- cubic PdGeTe [P2$_{1}$3], neutral Ge-on-Te antisite defect, 24-atom cell, μ$_{i}$ = μ$_{i}$(pure element): MS-PBEl (remark: doubtful: it includes the strain energy of another functional's geometry) defect formation enthalpy ΔH$_{f}$ 0.9 eV